r²SCAN run on Ti2CoPdGe2 (space group Amm2), Cu substituting for Co (next to 4 Ge, 2 Pd and 6 Ti), 1 in 6 finished: substitution energy = 0.11 eV
r²SCAN run on (11-20) Zr3N surface (space group R-3c, No. 167), thickness t = 14.0 Å finished: work function = 3.07 eV
HSE run on (001) FePd3Au surface (space group C2/c, No. 15), thickness t = 4.5 Å finished: net moment = 0.81 μB/atom
r²SCAN run on Ag5Al7 (space group Pm) finished: density of states within about 0.4 eV of the Fermi level = 0.306 states/eV per atom